Simulation summary

Ba2Bi2O2Se3 (space group C2/m, #12) by DFT (r2SCAN) (remark: doubtful) => mean electron effective mass 0.38 m_e
Rb2NaAgTiSe4 (space group C222, #21) by DFT (LDA) => mean electron effective mass 1.09 m_e
ordered Mg0.2Cd0.2Zn0.6O (space group R3m, #160) by DFT (PBEsol) => mean electron effective mass 0.14 m_e
CuSiAsS (space group R3m, #160) by TASK => mean electron effective mass 0.27 m_e
NbV3O10 (space group Pm, #6) by OFR2 => mean electron effective mass 2.70 m_e
AgBSe2 (space group I-42d, #122) by DFT (r2SCAN) => mean electron effective mass 0.22 m_e
Mg3CdHg2Te6 (space group C2/m, #12) by hybrid DFT (HSE06) => mean electron effective mass 0.16 m_e
AgCuZnGeS4 (space group I-4) by DFT (LDA) => mean electron effective mass 0.09 m_e
BeZn5Se6 (space group P3m1, #156) by DFT (r2SCAN) => mean electron effective mass 0.15 m_e
ordered Cs0.5K0.5AgO2 (space group C2, #5) by TM (remark: doubtful) => mean electron effective mass 1.69 m_e
InAl5GaP4Sb3 (space group Cm, #8) by DFT (r2SCAN) => mean electron effective mass 0.33 m_e
ordered SrSe0.25Te0.5S0.25 (space group Cmmm, #65) by DFT (r2SCAN) => mean electron effective mass 0.36 m_e
La4Se3SCl4 (space group Pm, #6) by hybrid DFT (HSE06) => mean electron effective mass 0.58 m_e
InGa2PAs2 (space group Cm, #8) by DFT (PBEsol) => mean electron effective mass 0.03 m_e
Lu4N2TeSSe (space group Cm, #8) by r2SCAN+D3(BJ) => mean electron effective mass 0.54 m_e
Pb2TeCl2 (space group P-3m1) by DFT (PBEsol) => mean electron effective mass 0.28 m_e